DFT results

When a freestanding (101)-oriented HfO2 thin film 8 cation layers thick, cut from the ferroelectric orthorhombic Pca2_1 phase (polar axis along c, 1×2 cell, OH⁻ added to the positive face and H⁺ to the negative face, 3 of each per 73 Å² cell) is calculated with r2SCAN+rVV10 (remark: not checked against measurements), the mean bond length of OH bound to 2 cations (at the polarization's negative face) is 2.19 Å and the mean Bader charge of OH bound to 2 cations (at the polarization's negative face) is -0.70 e.